{"compound": "W substituting for Cu at the (112)[1-10] symmetric tilt grain boundary in θ-CuAl2", "system": "1.21 solute atoms per nm²", "method": "DFT-PBEsol", "remark": "not checked against measurements; may include another fault beside the boundary; a lower structure may exist", "E_seg (best site, relative to the matching site in bulk CuAl2, negative if bound) [eV]": -0.85}